Simulation summary

We ran PBE on titanium tantalum nitride (TiTaN2) [P3m1, no. 156] and found that its V/N is 12.6 Å³ per atom. When Ti3V2CN4 [R-3m] is calculated with PET-OMat-S (machine-learned potential), the V/N is 9.4 Å³ per atom.